DFT results

## bare NiAl(110), surface Al atom (bonded to 6 Ni and 4 Al, and to Cl of the adsorbate; level with the adsorbate-free surface's top heavy atom; one of 4 alike) beside reacted Cl2 (split into 2 × Cl (on Al and Ni)), coverage 1.08 per nm²
r2SCAN on r2SCAN+rVV10 geometries results
remark: other products may be lower
ground-state partial charge on Al from Bader analysis: 1.64 e
Al Bader charge (core-hole state, incl. hole charge): 0.12 e
initial-state ΔBE(Al 2p3/2) range across like atoms (max − min): 0.14 eV

## am-In$_2$O$_3$, O atom (bonded to 3 In; 3.51 Å from the defect) at interstitial H (charge -1; as H on metal; nearest metals In at 1.8 Å, In at 2.2 Å, In at 2.8 Å, In at 3.4 Å and In at 3.5 Å)
r²SCAN results
remark: not checked against measurements; a learned potential made the glass; usually not the lowest form at this charge; without the cell's charged background, about 0.2 eV higher per unit of positive charge; with the core hole its sign may differ
O 1s binding energy shift in the initial-state approximation, relative to the O mean in the pristine film: -0.19 eV
O 1s binding energy shift in the initial-state approximation, relative to the same atom without the defect: -0.08 eV

## aluminum arsenide (AlAs), substitutional antimony on the arsenic site (Sb$_{\mathrm{As}}$), charge-neutral
r2SCAN + T-matrix results
remark: not checked against measurements
frequency of resonant phonon scattering: 2.3 THz

## Si$_2$N$_2$O in non-crystalline form, reaction Si-O + H2 → Si-H + H-O of one molecule with one Si-O bond, at the TS for a typical Si–O bond with length 1.64 Å and Si–O–Si angle 157°, attacked Si having 1 O and 3 N neighbors, leaving O having 2 Si
r2SCAN+rVV10 results
remark: a learned potential made the glass
q$_{Bader}$(attacked Si): 3.06 e
partial charge (Bader) on the leaving O: -1.51 e
Bader charge of the molecule's attacking hydrogen: -0.54 e
transferred-H Bader charge: 0.46 e

## the reaction SiH2Cl* → SiHCl* + H* on Si-terminated TiSi(210) (axes b < c < a)
harmonic transition-state theory on RPBE//rev-vdW-DF2 results
log10(k$_f$/s⁻¹) at 200 °C: 10.3
log10(k$_f$/s⁻¹) at 300 °C: 10.9
log10(k$_f$/s⁻¹) at 400 °C: 11.2
log10 k$_b$ (s⁻¹ per site, unit coverages) at 300 °C: 11.7

## gaseous AlCl(OiPr)⁻, singlet, anion of: chloro(isopropoxo)aluminium
ωB97X-D3(BJ) results
energy of zero-point vibrations: 2.699 eV

## clean Ru(0001), reaction C5H14NSi* + H2O → SiMe3(NMe2) + OH* at a full inhibitor layer of (dimethylamino)trimethylsilane (bound by SiMe3(NMe2) → SiC5H14N* + ½ H2; 1.9 per nm²), simulation cell cross-section 1.57 nm²
rev-vdW-DF2//r2SCAN+rVV10 results
remark: r2SCAN+rVV10 missed its lab check on layers' densities and losses
barrier height measured from the adsorbed state: 0.94 eV
E$_{TS}$ − E(separated reactants): 0.57 eV
adsorbed-product state energy with respect to the isolated reactants: -0.19 eV
ΔE$_{rxn}$ (separated reactants → separated products): 0.68 eV
energy of the separated products relative to the separated reactants, with surface annealing: 0.61 eV
reaction energy for desorption of the gaseous product: 0.87 eV

## clean W(110), reaction MoO2Cl2 → MoOCl2* + O* at a full inhibitor layer of butylphosphonic acid (bound by BuPO3H2 → PC4H10O3* + ½ H2; 5.4 per nm²), 1.48 nm² slab cell, gas phase at 10 Pa
transition-state theory on r2SCAN+rVV10 results
remark: not checked against measurements; a higher saddle may lie on the way; from a constrained structure, not a true saddle; other bonds change too; the adsorbed precursor is ionized, so this holds only at about one per cell; the inhibitors move aside, over an unknown barrier; the product can fall back, so it assumes a further step that takes 1 s; the top may be a constrained point on the way into the layer; with estimated vibrations
log10 of the net turnover frequency in s⁻¹ at 250 °C, neglecting competing reactions: -8.4
log10 of the net turnover frequency in s⁻¹ at 400 °C, neglecting competing reactions: -6.7
log10 of the net turnover frequency in s⁻¹ at 550 °C, neglecting competing reactions: -6.1

## an isolated pair of neutral Y and W atoms, lowest electronic state found, head-on collision, by centre-of-mass energy
scalar-relativistic Hartree-Fock results
remark: not checked against measurements; lacks spin-orbit coupling, which matters here
r$_{min}$ at 3 eV: 2.068 angstrom
r$_{min}$ at 10 eV: 1.719 angstrom
r$_{min}$ at 30 eV: 1.465 angstrom
r$_{min}$ at 100 eV: 1.185 angstrom

## In-Zn-O in the amorphous phase (In:Zn at. ratio 2:1), O atom (bonded to 3 In and 1 Zn at 1.99 to 2.17 Å), defect-free, melt-quenched sample 1
LAK on r2SCAN geometries results
remark: such values missed their lab check; a learned potential made the glass
¹⁷O quadrupolar coupling constant C_Q: 1.23 MHz

## TiN(001)/a-HfO$_2$/TiN(001) (+5.2 O/nm²), O atom (bonded to 1 Ti at 1.96 Å and 2 Hf at 2.09 to 2.24 Å; 2.3 Å from the defect's centre; 2.1 Å into the amorphous HfO2 from the electrode's outer plane) at an O vacancy (2.1 Å into the amorphous HfO2 from the electrode's outer plane) in a stack
LAK ΔSCF on r2SCAN geometries results
remark: atoms' shifts narrowly missed their lab check; one small model of the interface; the stack has a lower, rebuilt form; the oxide's binding energies are probably too high
binding energy of the oxygen 1s core level from the Fermi energy, calibrated using one experimental line: 530.61 eV

## the reaction SiH2I2* → SiHI2* + H* on Si-terminated CoSi2(111) precovered with 4.0 (Cp) per nm², 1.49 nm² cell
harmonic transition-state theory on rev-vdW-DF2 results
remark: this method missed its lab check on clean surfaces' barriers; the layer rearranges into a higher form than its reference, and a lower one may exist
log10 k$_b$ (s⁻¹ per site, unit coverages) at 300 °C: 9.6

## TaIr intermetallic (Pmma), r2SCAN-optimized geometry with lattice parameters b < c < a
LAK results
ballistic conductance per unit area across the (001) plane: 0.699 ×10¹⁵ S/m²
ballistic conductance per unit area across the (100) plane: 0.639 ×10¹⁵ S/m²
ballistic conductance per unit area across the (010) plane: 0.975 ×10¹⁵ S/m²
ballistic conductance per unit area across the (110) plane: 0.973 ×10¹⁵ S/m²
ballistic conductance per unit area across the (101) plane: 0.703 ×10¹⁵ S/m²
ballistic conductance per unit area across the (011) plane: 0.967 ×10¹⁵ S/m²

## amorphous HfO$_2$ with 6.7 OH per 100 Å² of surface, reaction TiCl4 → TiCl3* + Cl*, simulation cell cross-section 1.19 nm²
ωB97M-V//r2SCAN+rVV10 results
remark: r2SCAN+rVV10 missed its lab check on barriers; a lower path may exist; a proton moves first, over the path's highest saddle; one patch of a glass that a learned potential made
transition-state energy of a proton's move on adsorption (relative to the separated reactants): -1.40 eV

## Si on Hf's site in free-standing monolayer 1T-HfS2
rev-vdW-DF2 results
lowest-energy charge state for a mid-gap Fermi level: 0.00 e

## interstitial H in amorphous InGaZnO4 of low density (4.75 g/cm³), charge +1, as a hydroxyl whose O is bonded to Zn at 2.03 Å, Zn at 2.09 Å, In at 2.15 Å, with the next O 1.85 Å from H
r²SCAN results
remark: a learned potential made the glass; this method's wavenumbers just missed their lab check
harmonic vibrational frequency of the O-H stretch: 3455 cm^-1
r(O–H): 0.980 angstrom
H Bader charge: 0.62 e

## uncovered (010) face of NiSi in the Pnma axis convention where b is the smallest lattice constant, etch step CH3F(g) → CH3 (on 2 Ni) + F (on 1 Si) (CH3F breaking its C-F bond), 1.13 nm^2 surface supercell
r2SCAN+rVV10 results
remark: not checked against measurements; the surface is metastable, as it has a lower form
barrier height measured from the adsorbed state: 0.55 eV
transition-state energy vs. reactants at infinite separation: 0.19 eV
reverse barrier: 2.44 eV
maximum energy climb along the reaction path, from any state to a later one: 0.55 eV

## P21/c HfO$_2$ with 6.25% of the cations replaced by Al and 6.25% by Nb, polar-phase (001) in-plane lattice, ε$_∥$ = +2%, this phase in its lowest-energy epitaxial orientation, single quasirandom Hf$_{28}$Al$_2$Nb$_2$O$_{64}$ supercell
LDA results
remark: not checked against measurements
mean static relative permittivity at constant strain: 18.3
low-frequency clamped dielectric constant normal to the film, long and twofold axes in-plane: 20.8
ε$_∞$ (mean): 5.03
lowest principal static dielectric constant at constant strain: 15.3
intermediate principal static dielectric constant (strain-clamped): 18.7
highest principal static relative permittivity at constant strain: 20.9

## isolated neutral N–O atom pair, lowest state identified, atoms colliding head-on, vs. initial relative kinetic energy
scalar-relativistic PBE0 results
remark: not checked against measurements
r$_{min}$ at 1 eV: 0.876 angstrom
r$_{min}$ at 3 eV: 0.854 angstrom
r$_{min}$ at 10 eV: 0.795 angstrom
r$_{min}$ at 30 eV: 0.696 angstrom
r$_{min}$ at 100 eV: 0.551 angstrom
r$_{min}$ at 300 eV: 0.4015 angstrom

## H/Ge(110) surface, H-covered everywhere but the reaction site, reaction SiH2CH3* → SiH* + CH4(g) (elimination from an adsorbed fragment; the group's CH3 leaves with one of its own H atoms) at two bonded surface atoms (Ge-SiH2CH3 and Ge-H), periodic surface cell, 1.36 nm²
rev-vdW-DF2//r2SCAN+rVV10 results
remark: not checked against measurements
activation barrier from the start of the path: 2.57 eV
activation energy of the reverse reaction starting from the adsorbed products: 1.21 eV

## a-SiO$_2$ surface at a coverage of 4.1 F nm⁻², etch step (*O)2SiF2 + CF2(g) → (*O)SiF2-CF2-*O (CF2 inserting into the Si-O back bond), initial bonds (Å) of one Si at the site: F 1.56, F 1.58, O 1.60, O 1.61, bond broken: 1.61 Å, cell area: 1.45 nm²
r2SCAN+rVV10 results
remark: one edge is a state of the slab's back; one patch of a glass that a learned potential made; one site of one small amorphous model; the surface is metastable, as it has a lower form
slab HOMO energy vs. vacuum before the reaction step: -8.84 eV
slab LUMO energy vs. vacuum before the reaction step: -2.35 eV

## gaseous Co(tmeda), name: (tetramethylethylenediamine)cobalt
r2SCAN-D4//ωB97X-D3(BJ) results
remark: not checked against measurements
VDE (fragmented anion, loosely held together): 1.11 eV

## third transition state in the aqueous cleavage of the Si-O bond of SiF3-OSi(NH2)3 (a cluster model of silicon oxynitride) by water, 3 further explicit waters, in pure water, associative path; at this point: H transfer
ωB97M-V/SMD//B3LYP-D4 results
Si-O Wiberg bond order (bond to the leaving group): 0.48
central Si atomic charge (IAO): 2.01 e
IAO charge on the leaving O: -0.93 e

## the gas-phase dissociative ionization e⁻ + TiClBr2 → TiClBr + Br⁺ + 2 e⁻
PBE0-D3(BJ)//ωB97X-D3(BJ) results
remark: not checked against measurements
thermochemical threshold at 0 K: 15.54 eV

## Au_2 cluster on the clean ZrN(100) surface, no reaction with the surface
PBEsol results
remark: the same calculation in r2SCAN+rVV10 missed its lab check; the program warned about an electronic state
energy of the heaped or upright form less the flat-lying form: 1.19 eV

## Si(111), with one H on each top Si atom, reaction Si-H* + InMe3 → Si-InMe2* + CH4 (ligand exchange on a hydrogen-ended surface), 1.15 nm² cell
transition-state theory on rev-vdW-DF2//r2SCAN+rVV10 results
remark: not checked against measurements
log10 surface reaction rate constant (s⁻¹, from the adsorbed state, 300 °C): 2.4
log10 surface reaction rate constant (s⁻¹, from the adsorbed state, 400 °C): 3.8

## isolated neutral Ir–Pt atom pair, lowest electronic state found, unrestricted calculation
scalar-relativistic r2SCAN results
N↑ − N↓ at 0.45 Å separation: 1
N↑ − N↓ at 0.5 Å separation: 1
N↑ − N↓ at 0.6 Å separation: 1
N↑ − N↓ at 0.8 Å separation: 3
N↑ − N↓ at 0.9 Å separation: 3
N↑ − N↓ at 1 Å separation: 3

## gaseous Co(acac)2, acac: acetylacetonate
ωB97M(2)//PBE0-D3(BJ) results
energy of the doublet relative to the quartet: 10.4 kJ/mol

## monoclinic ZrO$_2$, substitutional lithium on the zirconium site (Li$_{\mathrm{Zr}}$), chemical potentials referenced to the elemental phases
HSE06 results
remark: a hybrid suits this metal reservoir poorly; not checked against measurements
formation energy with the Fermi level at midgap: 7.58 eV
defect charge state q (E$_F$ at midgap): -3 e
formation energy (charge +1, Fermi level at VBM): 8.91 eV
formation energy (charge -1, Fermi level at VBM): 12.14 eV
formation energy (charge -3, Fermi level at VBM): 15.48 eV

## additional La atom in phosphosilicate glass (PSG) containing one P atom for every eight Si atoms, charge +3, Fermi level at the gap centre, ⟨lowest-energy site⟩ averaged over the simulation cells
PBEsol on r2SCAN geometries results
remark: not checked against measurements; the glass is a bond-switching model
E$_{sol}$ vs. bulk La: -0.93 eV
solution energy relative to an isolated La atom: -5.67 eV

## reaction Rh(cod)(Cp)* + O* → Rh(cyclo[CCHCHCHCH])(cod)* + OH* on Rh(111) precovered with 7.6 O per nm², 1.57 nm² cell, cod: 1,5-cyclooctadiene
rev-vdW-DF2 results
remark: the layer rearranges into a higher form than its reference, and a lower one may exist; the search may have missed a lower arrangement of the layer
length of the breaking C-H bond in the transition state: 1.38 angstrom
r(H···O) of the newly forming bond in the transition structure: 1.33 angstrom
TS imaginary mode frequency with a frozen slab (absolute value): 1330 cm^-1
net Bader charge of the adsorbate at the transition state: -0.11 e
ΔE$_{ZPE}$‡ for the forward reaction: -0.14 eV

## gaseous InMe(nPr), name: methyl(propyl)indium
binary-encounter-Bethe (BEB) theory on Hartree-Fock orbitals with an ωB97M-V threshold results
remark: not checked against measurements
electron-impact ionization rate constant (Maxwellian EEDF, T$_e$ = 2 eV): 1e-15 m³/s
electron-impact ionization rate constant (Maxwellian EEDF, T$_e$ = 3 eV): 5.4e-15 m³/s
electron-impact ionization rate constant (Maxwellian EEDF, T$_e$ = 5 eV): 2.6e-14 m³/s
electron-impact ionization rate constant (Maxwellian EEDF, T$_e$ = 10 eV): 1.2e-13 m³/s